Simulation summary

Compound	Case	Functional	Remark	Cu monovacancy formation energy [eV]	Copper self-interstitial formation energy [eV]
Cu self-diffusion along the coincidence interface of Cu(111) with N-terminated TiN(111)	matched at 4:3 surface cells, rotated by 30°, TiN strained by -2.4% and -2.4%	r²SCAN	this method missed its lab check; an idealized interface; may depend on the cell's width	0.29	2.53